First-principles data

the W2N (fcc metal with ordered N in half of its octahedral holes)(001) / fcc Cu(111) junction (listed from the bottom up, matched at 3:10 surface cells, strained by up to 1.1%, each crystal's close-packed rows turned from the last one's by 14°) was studied in r2SCAN meta-GGA (remark: an idealized interface), where its net Bader charge per area of the lower W2N equals 1.1 e/nm² and its net Bader charge per area of the upper Cu equals -1.1 e/nm².